Task: estimate the PBEsol result for the band of the O-C stretch of CH bonded to two C and O (mixed with the Si-O stretch of OH bonded to Si; the lower in wavenumber of 2 such; one mode per cell) at the reacting site after the step O-SiMe3* + [AlMe2(OiPr)]2 → O-Al2Me3(OiPr)2* + SiMe4 (earlier: SiMe3(NMe2) binds at O-H and loses NMe2 as HNMe2) on low-cristobalite SiO2(101) (single-silanol coverage: 4.9 nm⁻²) (1.6 nm² supercell) (remark: not checked against measurements; the product may have lower forms).
Answer: out-of-plane IR intensity per cell 0.1 km/mol

Q: What does r2SCAN+rVV10 give for the band of the symmetric N-C stretch of CH3 bonded to N (mixed with the rock of CH3 bonded to N; Si-N stretch of N bonded to two C and Si; one mode per cell) at the reacting site after the step SiMe3(NMe2) → SiMe3* + NMe2* on bare Si(100), with buckled dimers (p(2×2)) (1.2 nm² cell) (remark: not checked against measurements; the product may have lower forms)?
A: The out-of-plane IR intensity per cell is 27 km/mol.